First-principles data

We ran DD-r2SCAN on La on Hf's site next to interstitial H in monoclinic HfO2 [P21/c] (net spin 1 μB at charge +1 and 0 μB at charge 0, in a metastable form at charge 0) (remark: the host also self-traps holes; such values missed their lab check) and found that its E$_{abs}$ for hole photoemission to the valence band from q = +1 (vertical) is 2.64 eV.